{"compound": "orthorhombic Ir₃RuSi₂", "space_group": "No. 26", "method": "r²SCAN", "electric field gradient asymmetry η at the ruthenium nucleus": 0.53}
{"compound": "Y3MgAg", "space_group": "Cmcm", "method": "r²SCAN", "electric field gradient asymmetry η at the magnesium nucleus": 0.10, "electric field gradient Vzz at Ag [×10²¹ V/m²]": 0.07, "electric field gradient asymmetry η at the silver nucleus": 0.66}
{"compound": "LaZrAu2Ga2", "space_group": "P-6m2", "method": "r²SCAN", "electric field gradient asymmetry η at the gold nucleus": 0.00, "magnitude of the Au quadrupole coupling constant [MHz]": 374, "maximum gold nuclear quadrupole resonance (NQR) frequency [MHz]": 187}
{"compound": "cubic Hg₃NaRb₄F₁₂", "space_group": "No. 229", "method": "r²SCAN", "electric field gradient asymmetry η at the mercury nucleus": 0.00, "magnitude of the Hg quadrupole coupling constant [MHz]": 94.7, "maximum mercury nuclear quadrupole resonance (NQR) frequency [MHz]": 47.4}
{"compound": "tetragonal Ir₆FeMg", "space_group": "No. 123", "method": "r²SCAN", "electric field gradient asymmetry η at the iron nucleus": 0.03}
{"compound": "monoclinic Al₂HgGeI₈", "space_group": "No. 12", "method": "r2SCAN+rVV10", "electric field gradient asymmetry η at the germanium nucleus": 0.12}
{"compound": "orthorhombic Au₂RhTa", "space_group": "No. 51", "method": "r²SCAN", "electric field gradient asymmetry η at the tantalum nucleus": 0.79}
{"compound": "orthorhombic Ir₃RhV₂", "space_group": "No. 65", "method": "r²SCAN", "electric field gradient asymmetry η at the rhodium nucleus": 0.54}
{"compound": "Ta2Pd6Pt", "space_group": "C2/m", "method": "r²SCAN", "electric field gradient asymmetry η at the tantalum nucleus": 0.97, "maximum tantalum nuclear quadrupole resonance (NQR) frequency [MHz]": 39.8, "electric field gradient Vzz at Pt [×10²¹ V/m²]": -18.9, "electric field gradient asymmetry η at the platinum nucleus": 0.53}
{"compound": "orthorhombic AuRh₂Nb", "space_group": "No. 59", "method": "r²SCAN", "electric field gradient asymmetry η at the rhodium nucleus": 0.16}
{"compound": "Mn2Ir5GeB2", "space_group": "P4/mbm", "method": "r²SCAN", "electric field gradient asymmetry η at the boron nucleus": 0.60, "maximum boron nuclear quadrupole resonance (NQR) frequency [MHz]": 0.135}
{"compound": "monoclinic SnHgTl₂Cl₄", "space_group": "No. 12", "method": "r2SCAN+rVV10", "electric field gradient asymmetry η at the thallium nucleus": 0.23, "electric field gradient Vzz at Hg [×10²¹ V/m²]": -2.59, "electric field gradient asymmetry η at the mercury nucleus": 0.73, "magnitude of the Hg quadrupole coupling constant [MHz]": 24.2, "maximum mercury nuclear quadrupole resonance (NQR) frequency [MHz]": 13.1}
{"compound": "triclinic Au₂Ag₂Pd₅", "space_group": "No. 2", "method": "r²SCAN", "electric field gradient asymmetry η at the silver nucleus": 0.17, "electric field gradient Vzz at Au [×10²¹ V/m²]": -1.92, "electric field gradient asymmetry η at the gold nucleus": 0.67, "magnitude of the Au quadrupole coupling constant [MHz]": 25.5, "maximum gold nuclear quadrupole resonance (NQR) frequency [MHz]": 13.6}
{"compound": "MnCuAu2", "space_group": "I4/mmm", "method": "r²SCAN", "electric field gradient asymmetry η at the manganese nucleus": 0.00}
{"compound": "monoclinic NpAuPb₂O₈", "space_group": "No. 12", "method": "r²SCAN", "electric field gradient asymmetry η at the lead nucleus": 0.21, "electric field gradient Vzz at Au [×10²¹ V/m²]": -6.68, "electric field gradient asymmetry η at the gold nucleus": 0.49, "magnitude of the Au quadrupole coupling constant [MHz]": 88.4, "maximum gold nuclear quadrupole resonance (NQR) frequency [MHz]": 45.9}
{"compound": "tetragonal HgTl₂GeTe₄", "space_group": "No. 121", "method": "r2SCAN+rVV10", "electric field gradient asymmetry η at the thallium nucleus": 0.19, "electric field gradient Vzz at Hg [×10²¹ V/m²]": -6.08, "electric field gradient asymmetry η at the mercury nucleus": 0.00, "magnitude of the Hg quadrupole coupling constant [MHz]": 56.9, "maximum mercury nuclear quadrupole resonance (NQR) frequency [MHz]": 28.4}
{"compound": "monoclinic Sn₂Au₃Ag₄", "space_group": "No. 12", "method": "r²SCAN", "electric field gradient asymmetry η at the tin nucleus": 0.38}
{"compound": "FeRh2Ir", "space_group": "Cmmm", "method": "r²SCAN", "electric field gradient asymmetry η at the iron nucleus": 0.50, "electric field gradient asymmetry η at the rhodium nucleus": 0.03, "electric field gradient Vzz at Ir [×10²¹ V/m²]": -3.10, "electric field gradient asymmetry η at the iridium nucleus": 0.17}
{"compound": "Cu2GaRuO4", "space_group": "P-3m1", "method": "r²SCAN", "electric field gradient asymmetry η at the ruthenium nucleus": 0.06}
{"compound": "orthorhombic AuPd₄V", "space_group": "No. 47", "method": "r²SCAN", "electric field gradient asymmetry η at the vanadium nucleus": 0.03, "electric field gradient Vzz at Au [×10²¹ V/m²]": -2.07, "electric field gradient asymmetry η at the gold nucleus": 0.62}
{"compound": "orthorhombic IrRuNiNb", "space_group": "No. 47", "method": "r²SCAN", "electric field gradient asymmetry η at the ruthenium nucleus": 0.40}
{"compound": "Sr2MnTaO6", "space_group": "P21/c", "method": "r2SCAN+U", "electric field gradient asymmetry η at the tantalum nucleus": 0.15}
{"compound": "MoFePt6", "space_group": "P4/mmm", "method": "r²SCAN", "electric field gradient asymmetry η at the molybdenum nucleus": 0.72, "electric field gradient asymmetry η at the iron nucleus": 0.13}
{"compound": "Ba6AgP2", "space_group": "P-31m", "method": "r2SCAN+rVV10", "electric field gradient asymmetry η at the barium nucleus": 0.42, "electric field gradient Vzz at Ag [×10²¹ V/m²]": 1.28, "electric field gradient asymmetry η at the silver nucleus": 0.00}